First-principles data

Sn2La3Ca (Ibam, #72) was studied in r2SCAN, where its 5d orbital population per La atom (occupied states) equals 2.1, its occupied La 5d band centre relative to EF equals -1.44 eV, its 4f orbital population per La atom (occupied states) equals 0.1, its occupied La 4f band centre relative to EF equals -1.06 eV, its 5s orbital population per Sn atom (occupied states) equals 1.4 and its occupied Sn 5s band centre relative to EF equals -6.97 eV.
Within r2SCAN+rVV10, RbAlP2S7 (C2) is found to have a hole effective mass at 8 degrees from the direction perpendicular to the bc plane of 2.2 mₑ, a hole effective mass along the b axis of 2.9 mₑ and a mh at 8° to [001] of 3.4 mₑ.
Within HSE06, C7H9FO2 (C2/c) is found to have a computed Eg of 3.6 eV.
Within r2SCAN+rVV10, MnNa2Te2 (Ibam, #72) is found to have a total magnetic moment per atom of 0.0 μ_B/atom.
Within r2SCAN, C15 Cr2Ta is found to have a D(EF) of 0.82 per eV per atom.
Within r2SCAN+rVV10, GdLaH2Cl4 (P-6m2, #187) is found to have an electron DOS mass mde of 36 mₑ, a Nc at 300 K of 5.3e+21 per cm³, an E(next same-spin CB) − E(lowest CB) of 0.00 eV, a valence-band hole effective mass of 6.4 mₑ, a DOS effective mass m*_DOS (holes) of 8.4 mₑ and an effective density of states in the valence band at 300 K of 6.1e+20 per cm³.
Within r2SCAN, Sn3Sr2Ge (Imm2, #44) is found to have a reflection dip wavelength λ_dip of 690 nm and a reflectance at the local minimum of the reflection spectrum of 39 %.
Within r2SCAN, ZnPdSrSb2 (P4/nmm, #129) is found to have an imaginary part of the interband dielectric function at 3 eV of 17 and an imaginary part of the interband dielectric function at 5 eV of 7.9.
OsTe2Cl12 (P-1, #2) was studied in r2SCAN+rVV10, where its largest sphere-integrated spin magnetic moment equals 1.14 μB.
Within r2SCAN, Rb4IO6 (R-3c) is found to have an I 5p partial density of states at the Fermi level per eV per I atom of 0.00 and an O 2p partial density of states at the Fermi level per eV per O atom of 1.06.
Within r2SCAN, TaSnScO6 (P4_2nm, #102) is found to have a 3d orbital population per Sc atom (occupied states) of 1.1, a centroid of the occupied Sc 3d PDOS (E_VBM = 0) of -2.94 eV, a 5s orbital population per Sn atom (occupied states) of 0.6, a centroid of the occupied Sn 5s PDOS (E_VBM = 0) of -6.74 eV, a 5p orbital population per Sn atom (occupied states) of 0.8 and a centroid of the occupied Sn 5p PDOS (E_VBM = 0) of -4.29 eV.
Within r2SCAN, Au3YLa (Cmcm, #63) is found to have a Re(ε) at 633 nm of -7.3 and an Im(ε) at 633 nm of 9.9.